DFT results

According to rSCAN, rock-salt CdS in Fm-3m (relaxed from the rocksalt structure) (remark: doubtful: it includes the strain energy of another functional's geometry) has an energy relative to zinc blende of 90.22 meV atom⁻¹.
At the PBE level, rock-salt GaAs in Fm-3m (remark: doubtful: it includes the strain energy of another functional's geometry) shows an energy relative to zinc blende of 327.2 meV atom⁻¹.
According to PBE+D3(BJ), ZnSe in P4/nmm has an energy relative to zinc blende of 166.5 meV atom⁻¹.
According to PBEsol, wurtzite GaP (remark: doubtful: it includes the strain energy of another functional's geometry) has an energy relative to zinc blende of 8.12 meV atom⁻¹.